Calculated properties

| Compound | Case | Method | Remark | net Mo atom uptake per ALD cycle at 300 °C [atoms/nm²] | net Si atom uptake per ALD cycle at 300 °C [atoms/nm²] | net Mo atom uptake per ALD cycle at 400 °C [atoms/nm²] | net Si atom uptake per ALD cycle at 400 °C [atoms/nm²] |
|---|---|---|---|---|---|---|---|
| thermal ALD of MoSi2 on Si-terminated hexagonal MoSi2(10-11) by sequential exposure to MoCl5, Si2Cl6 and H2 | doses: 10 Pa for 2 s then 100 Pa for 10 s then 100 Pa for 10 s, with 5 s purges | a mean-field microkinetic model on r²SCAN+rVV10//rev-vdW-DF2 (worse than guessing on published processes) | this model missed its lab check; some by-products' volatility is assumed; saturation is unsure, as dense layers rebuild the surface; etching; that may be false, as this functional puts deposition too far uphill; the amount may depend on the film's assumed reach | -2.9 | -5.7 | -5.0 | -10 |